1. BiRhO3 (space group No. 148): HSE06 E_form -0.97 eV atom⁻¹
2. CoNi9 (space group No. 4): r2SCAN E_form 0.03 eV atom⁻¹
3. Ag10Te (space group No. 147): r²SCAN+rVV10 E_form 0.01 eV atom⁻¹
4. Ta5Sn2C4 (space group R-3m): r2SCAN E_form -0.45 eV atom⁻¹
5. CsCu6P2 (space group No. 139): r2SCAN E_form -0.16 eV atom⁻¹
6. NaCaOF (space group No. 123): r2SCAN E_form -3.03 eV atom⁻¹
7. BiScTeO6 (space group No. 163): r2SCAN E_form -1.96 eV atom⁻¹
8. AgZn2GaO4 (space group I-42m): r2SCAN E_form -1.44 eV atom⁻¹